First-principles data

[r²SCAN+rVV10] freestanding (111)-oriented ZrO₂ thin film 5 cation layers thick, cut from the ferroelectric orthorhombic Pca2_1 phase, c as the polar axis, uptake of 1 HCl per surface in a 46 Å² cell (remark: not checked against measurements; includes the effect of the field from its faces' net charge; it may have no barrier to the lower form; only metastable): excess stress per face along the cell's 7.17 Å edge (positive if tensile) = 1.60 N/m, excess stress per face perpendicular to the cell's 7.17 Å edge (positive if tensile) = 1.24 N/m, magnitude of the shear excess stress per face along the cell's 7.17 Å edge = 0.34 N/m